Computed values

Compound	Space group	System	Functional	Defect formation energy E_form of a closely spaced antisite pair [eV]
Ba3MgNb2O9	P-3m1	Mg and Nb on each other's sites, charge: 0	r2SCAN	1.58
SrCaGe	No. 62	Ca–Sr antisite pair, charge: 0	r2SCAN	0.38
Sr4CaO5	I4/m	Ca and Sr on each other's sites, charge: 0	r2SCAN	0.00
CsRb2SiF7	P4/mbm	Cs and Rb on each other's sites, charge: 0	r2SCAN	0.14